Simulation summary

We ran r2SCAN+rVV10 on the CaAs2(101) surface in No. 11 and found that its work function Φ is 3.54 eV.

We ran DFT (r2SCAN) on Na3IrHg2Sn3 in No. 189 and found that its density ρ is 8.17 g/cm^3, its energy relative to the most stable decomposition products is 32 meV/atom, its cohesion energy is 2.59 eV/atom and its N(E_F) is 0.42 per eV per atom.

We ran r2SCAN+U on NaLiCu2Si4O12 in C2/m and found that its shear modulus of elasticity is 36 GPa and its E-modulus is 92 GPa.

We ran hybrid DFT (HSE06) on Sr3BiAs3 in P213 and found that its calculated min. direct gap is 1.64 eV.

When SrMg2Ga2N4 in No. 83 is calculated with DFT (r2SCAN), the electronic contribution to the dielectric constant from r2SCAN is 5.49.

We ran hybrid DFT (HSE06) on Y2Si3O3N4 in No. 4 and found that its calculated E_gap is 4.62 eV.

We ran DFT (r2SCAN) on La(SeO3)F in No. 14 and found that its bulk modulus B is 63 GPa.

We ran DFT (r2SCAN) on Mo2CoAl3 in P63/mmc (remark: the magnetic order is undecided) and found that its highest magnetic moment on any atom is 0.48 μB, its J_s is 0.00 T, its magnitude of the spin polarisation of the Fermi-level density of states is 0.00 % and its ferromagnetic stabilization energy relative to the lowest competing magnetic order is -2 meV per magnetic atom.